Computed values

Within r²SCAN, Zn<sub>2</sub>SnO<sub>4</sub> (P<sub>4122</sub>) with Al replacing 6.25% of the Zn atoms, i.e. 1.5×10²¹ Al atoms per cm³ (neutral dopants in a periodic supercell, site with 6 O neighbours, lattice fixed at the undoped host's r2SCAN values, site symmetry 2) (remark: the same calculation in HSE06 missed its lab check) is found to have a change from spin-orbit coupling in the optical effective mass (undoped host with as many electrons in rigid bands) of 0.0 %.

S-doped cubic BN (F-43m) with 1.56% of the N sites substituted (1.3×10²¹ cm⁻³) (neutral dopants in a periodic supercell, undoped r2SCAN lattice parameters) was studied in r²SCAN (remark: the same calculation in HSE06 missed its lab check), where its change from spin-orbit coupling in the optical effective mass (undoped host with as many electrons in rigid bands) equals 0.0 %.

InSb (F-43m) with Ge replacing 3.12% of the In atoms (4.5×10²⁰ cm⁻³) (neutral dopants in a periodic supercell, undoped r2SCAN+rVV10 lattice parameters) was studied in r²SCAN (remark: the same calculation in HSE06 missed its lab check), where its change from spin-orbit coupling in the optical effective mass (undoped host with as many electrons in rigid bands) equals -1 %.

aluminum-doped cubic-phase ZnS (F-43m) (Al on 1.56% of Zn sites, 4.0×10²⁰ Al atoms per cm³) (neutral dopants in a periodic supercell, undoped r2SCAN lattice parameters) was studied in r²SCAN (remark: the same calculation in HSE06 missed its lab check), where its change from spin-orbit coupling in the optical effective mass (undoped host with as many electrons in rigid bands) equals 0.0 %.

heavily silicon-doped BP (F-43m, 1.3×10²¹ dopant atoms/cm³ on 3.12% of the phosphorus sites) (neutral dopants in a periodic supercell, undoped r2SCAN lattice parameters) was studied in r²SCAN (remark: the same calculation in HSE06 missed its lab check), where its change from spin-orbit coupling in the optical effective mass (undoped host with as many holes in rigid bands) equals 1 %.

Sn_Ga-doped α-Ga<sub>2</sub>O<sub>3</sub> (R-3c) at 6.25% Ga-site occupancy (2.6×10^21 cm^-3) (neutral dopants in a periodic supercell, undoped r2SCAN lattice parameters) was studied in r²SCAN (remark: the same calculation in HSE06 missed its lab check), where its change from spin-orbit coupling in the optical effective mass (undoped host with as many electrons in rigid bands) equals 0.0 %.